DFT results

CaYPd6 in P4/mmm, Sr substituting for Ca, 1 in 4 by r2SCAN meta-GGA => unit cell dimension a 4.111 Å, c-axis length 8.214 Å, average bond length at the dopant site (12 nearest neighbors) 2.963 Å, change in average atomic volume 1.101 %
chalcopyrite copper indium sulfide, substitutional Bi impurity at the In site (Bi_In), 1 in 8 by r2SCAN meta-GGA => unit cell dimension a 5.553 Å, c-axis length 11.20 Å, average bond length at the dopant site (4 nearest neighbors) 2.694 Å, change in average atomic volume 1.740 %
KCuO in I4/mmm, #139, substitutional Tl impurity at the K site (Tl_K), 1 in 12 by r2SCAN meta-GGA => unit cell dimension a 9.220 Å, c-axis length 5.514 Å, average bond length at the dopant site (4 nearest neighbors) 2.800 Å, change in average atomic volume -0.417 %
LaCu2Sb2 in Cmme, #67 by r2SCAN meta-GGA => unit cell dimension a 6.574 Å, unit-cell parameter b 6.616 Å, c-axis length 10.10 Å